At the rev-vdW-DF2 level, the reaction Pt(CH3)3Cp(g) + 8 NH3(g) → Pt(s) + 8 HCN(g) + 15 H2(g) (remark: this method missed its lab check, putting depositions too far uphill) shows an electronic reaction energy of 16.34 eV, a reaction free energy with each gas at 1 bar (200 °C) of 4.44 eV, a reaction free energy with each gas at 1 bar (300 °C) of 2.65 eV and a reaction free energy with each gas at 1 bar (400 °C) of 0.82 eV.
At the ωB97M-V//r2SCAN+rVV10 level, the ligand transfer Cl* + Hdmae → dmae* + HCl (dmae = 2-dimethylaminoethoxide), which hands dmae to a top Hf atom (originally bonded to 4 O and 3 Cl) on chlorine-terminated m-HfO2(-111) with a Cl surface density of 9.2 nm⁻² (1.31 nm² cell) (remark: r2SCAN+rVV10 missed its lab check on barriers; a far lower form of the product probably exists; a lower path may exist; includes the strain of a crowded layer) shows a reverse barrier (from the adsorbed products) of 1.88 eV.
According to PBEsol on HSE06 geometries, Tc on Ge's site in rutile GeO2 (P42/mnm) (charge +2, spin 1/2, about D2h symmetry, nucleus: Ge with 6 O at 1.85 to 1.99 Å, 3.5 Å from the atom with the most spin, mean of 4 alike) has a net spin on the atom (in its Voronoi cell) of 0.004 electrons.
According to HSE06-D3(BJ)//r2SCAN+rVV10 with a ωB97M-V cluster correction, the etch step (*O)SiF3 + HCl(g) + H2O(g) → *OH + H2O(g) + SiClF3(g) (HCl breaking the last Si-O back bond, with H2O as the proton's relay; once the site has reacted with 2 HF) on (101) surface of α-cristobalite SiO2 with a single-silanol density of 4.9 nm⁻² (1.63 nm² cell) (remark: not checked against measurements) has a reaction energy (from the separated reactants to the separated products) of 0.59 eV, a reaction energy (from the separated reactants to the adsorbed products, before desorption) of -0.28 eV and a desorption energy of both gaseous products of 0.86 eV.
At the LAK on r2SCAN geometries level, an O atom (bonded to 3 In and 1 Zn; 3.08 Å from the defect) at an O vacancy holding two H (charge +2; as one H on metal and a hydroxyl; the missing O was bonded to 1 In and 2 Zn; nearest metals Zn at 1.7 Å, In at 2.1 Å, Zn at 2.5 Å, In at 3.4 Å and In at 3.5 Å) in a-InZnO (In:Zn = 2:1) (remark: such values missed their lab check; a learned potential made the glass; the sign means little, as η is near 1) shows a quadrupole coupling C_Q of ¹⁷O of 2.55 MHz.
At the r²SCAN level, Ga substituting for As near the interface of HfO2 on GaAs(110) (3.1 Å into the GaAs from interface 1, the upper (110) face of GaAs against HfO2, at a site bonded to 4 Ga) (remark: one site in one model; the same calculation in HSE06 missed its lab check) shows an effective correlation energy U (charge 0) of 0.54 eV and an effective correlation energy U (charge -1) of -0.12 eV.
At the RPBE level, a C dangling bond (backed by three Si) near the interface of SiO2 on the polar faces of 4H-SiC (0.8 Å into the 4H-SiC from interface 2, the C face, (000-1), of 4H-SiC against SiO2, total charge 0, reaction: C-F → bare C + F in a nearby bond) (remark: one path at one site in one model; the products have a lower arrangement; not checked against measurements) shows a reverse barrier of 0.03 eV and a reaction energy (final less initial state) of 4.34 eV.
According to transition-state theory on r2SCAN+rVV10 with PBEsol's prefactor, one adsorbed Al atom on a (0001)-oriented Ti substrate compressed by 3% along both in-plane directions (remark: not checked against measurements; probably depends on the cell's size; the clean slab's structure differs between functionals) has a rate per path of hopping in the easiest direction (25 °C) of 1.1e+10 s⁻¹, a rate per path of hopping in the easiest direction (100 °C) of 3.7e+10 s⁻¹ and a rate per path of hopping in the easiest direction (250 °C) of 1.4e+11 s⁻¹.
At the harmonic transition-state theory on RPBE//rev-vdW-DF2 level, the reaction HCOOH* → HCOO* + H* on Ru(10-15) precovered with 2.4 Me-amd per nm² (1.69 nm² cell, Me-amd: N,N'-dimethylacetamidinate) (remark: any barrier to entering the layer is left out) shows a log10 of the reaction probability per collision from the gas (300 °C, if the layer doesn't block it) of -5.9.
According to harmonic transition-state theory on RPBE//rev-vdW-DF2, the reaction CHCHCHC* → C2H2* + CHC* on Si/Ti-terminated C54-TiSi2(131) (axes a < b < c) has a log10 of the forward rate constant in s⁻¹ (200 °C) of -7.2, a log10 of the forward rate constant in s⁻¹ (300 °C) of -3.6, a log10 of the forward rate constant in s⁻¹ (400 °C) of -1.1 and a log10 of the backward rate constant in s⁻¹ (300 °C, per site at unit coverages) of -0.5.
According to rev-vdW-DF2, TiF2 adsorbed on Al-terminated γ-TiAl(110) precovered with 17.5 Al per nm² (1.37 nm² cell) has a net Bader charge on the adsorbate of -0.20 e, a work function change on adsorption of 0.24 eV and a highest harmonic wavenumber of the adsorbate of 678 cm-1.
According to r2SCAN+rVV10, a freestanding (101)-oriented tetragonal HfO2 (P42/nmc) thin film with a thickness of 6 cation layers (indexed on a 3.6 × 3.6 × 5.2 Å cell, 1×2 cell, bare, doped with 2 Y for Hf and 1 O vacancy per 89 Å² cell, dopants in the middle layers) (remark: not checked against measurements; the doped film is only metastable) has a mean change on doping in the bond vectors of cation layer 1 (counted from the surface, mean of both faces) of 0.18 Å, a mean change on doping in the bond vectors of cation layer 2 (counted from the surface, mean of both faces) of 0.20 Å and a mean change on doping in the bond vectors of cation layer 3 (counted from the surface, mean of both faces) of 0.24 Å.